DFT results

Calculations on the reaction [Cr(H2O)6]³⁺ + C2H4NO2⁻ ⇌ [Cr(C2H4NO2)(H2O)4]²⁺ + 2 H2O in aqueous solution (ligand, in any protonation state: glycinate) with ωB97M-V/SMD//B3LYP-D4 with 12 explicit outer waters (remark: this method missed its lab check; the method's mean absolute error on like measurements is 1.8 log units) yield a log10 of the binding constant at 25 °C of 10.9 and a standard Gibbs energy of reaction at 25 °C of -62.4 kJ/mol.
Calculations on the aqueous equilibrium [Ce(H2O)9]⁴⁺ + C2O4²⁻ ⇌ [Ce(C2O4)(H2O)6]²⁺ + 3 H2O (ligand, in any protonation state: oxalate) with ωB97M-V/SMD//B3LYP-D4 with 12 explicit outer waters (remark: this method missed its lab check; the method's mean absolute error on like measurements is 1.8 log units) yield a log10 of the binding constant at 25 °C of 12.6 and a standard Gibbs energy of reaction at 25 °C of -72.1 kJ/mol.
With DLPNO-CCSD(T)/CBS//B3LYP-D4 plus ωB97M-V/SMD solvation with no outer waters, we obtain for [In(H2O)6]³⁺(aq) + HO2⁻(aq) ⇌ [In(HO2)(H2O)5]²⁺(aq) + H2O (ligand, in any protonation state: peroxide) (remark: the same calculation in ωB97M-V/SMD missed its lab check; the method's mean absolute error on like measurements is 9.5 log units) a log10 of the binding constant at 25 °C of 19.0.
Calculations on the reaction [Ga(H2O)6]³⁺ + C3H6NO2⁻ ⇌ [Ga(C3H6NO2)(H2O)4]²⁺ + 2 H2O in aqueous solution (ligand, in any protonation state: L-alaninate) with ωB97M-V/SMD//B3LYP-D4 with 12 explicit outer waters (remark: this method missed its lab check; the method's mean absolute error on like measurements is 1.8 log units) yield a log10 of the binding constant at 25 °C of 10.9 and a standard Gibbs energy of reaction at 25 °C of -62.4 kJ/mol.